Simulation summary

Compound  Symmetry  System  Theory  Remark  Result  expt.
IrCu  Pmmn  -  DFT (PBEsol)  -  ΔE$_{f}$ 0.13 eV atom⁻¹  -
GeSi3  P-4m2  -1.6% biaxial strain in the (001) plane  DFT (PBEsol)  -  elastic stiffness constant C$_{44}$ 71.53 GPa; elastic strain energy 5.539 meV per atom; half-trace of the in-plane stress tensor (compression negative) -2.748 GPa; Hill-averaged Poisson ratio 0.240; longitudinal wave velocity of the polycrystalline aggregate 7.381 km s⁻¹; speed of sound (shear waves, polycrystal) 4.314 km s⁻¹  -
BaAlGeH  P3m1  at 4 GPa  DFT (PBEsol)  -  K$_{0}$ 67 GPa  -
AlInP$_{2}$  P$\bar{4}$m2  -  optB88-vdW  -  conduction-band effective mass 0.14 m₀  -
Cu$_{2}$Pt  Fd$\bar{3}$m  -  DFT (PBEsol)  -  cell volume per atom 12.4 Å³/atom  -
Hf$_{3}$N$_{4}$Ti  P4/mmm  on the lattice of Hf3ZrN4  DFT (r2SCAN)  -  mean density of states in a window of roughly ±0.2 eV centred on E$_{F}$ 0.363 states/eV per atom  -
B2 AgMg  -  -  DFT (PBEsol)  -  crystallographic density D$_{x}$ 6.207 g/cm3; average nearest-neighbor distance 2.843 angstrom; unit-cell edge length a 3.282 angstrom; Mg-site bond length averaged over the 8 nearest neighbours 2.843 angstrom  density = 6.042 g/cm³ (single crystal, 298 K), a = 3.287 Å (CsCl type (B2))
MoSeTe  R3m  -  PBE+D3(BJ)  -  hole conductivity effective mass (directional harmonic mean) 1.061 m₀; polycrystalline shear modulus in the Voigt-Reuss-Hill approximation 37.35 GPa; Young's modulus E in the Hill approximation 90.94 GPa; elastic stiffness constant C$_{11}$ 158.7 GPa; elastic stiffness constant C$_{12}$ 37.00 GPa  -
ZnSiN2  R-3m  -1.6% biaxial strain in the (0001) plane  DFT (PBEsol)  -  conduction-band effective mass 0.44 m₀  -
PtS  P4$_{2}$/mmc  +0.5% uniaxial strain along [001]  SevenNet-0 (machine-learned potential)  -  elastic strain energy 0.179 meV per atom; uniaxial normal stress (compression negative) 0.618 GPa  -
rock-salt MgS  Fm$\bar{3}$m  -  PET-OMAD-S (machine-learned potential)  -  Hill-averaged Poisson ratio 0.197; longitudinal wave velocity of the polycrystalline aggregate 7.296 km s⁻¹; speed of sound (shear waves, polycrystal) 4.482 km s⁻¹; Debye temperature derived from elastic moduli 568.8 K  -
N$_{2}$ScY  P4/mmm  -  DFT (PBEsol)  doubtful: the cell and its end members may not have kept one structure  ΔE$_{mix}$ vs. Fm$\bar{3}$m ScN and Fm$\bar{3}$m YN 87.75 meV per atom  -
CGe  R$\bar{3}$m  +3% uniaxial strain along [1-100]  DFT (PBEsol)  -  cell volume per atom 12.6 Å³/atom  -
SbV$_{3}$  Pm$\bar{3}$n  on the lattice of Nb3Sb  rev-vdW-DF2  doubtful  mean density of states in a window of roughly ±0.2 eV centred on E$_{F}$ 0.829 states/eV per atom  -
CdZnTe2  P-4m2  -  DFT (PBEsol)  -  polycrystalline shear modulus in the Voigt-Reuss-Hill approximation 17.99 GPa; Young's modulus E in the Hill approximation 47.67 GPa; elastic stiffness constant C$_{11}$ 73.53 GPa; elastic stiffness constant C$_{12}$ 24.09 GPa; elastic stiffness constant C$_{13}$ 37.92 GPa  -
GeSc  Cmcm  -  DFT (r2SCAN)  -  calculated energy band gap 0.00 eV  -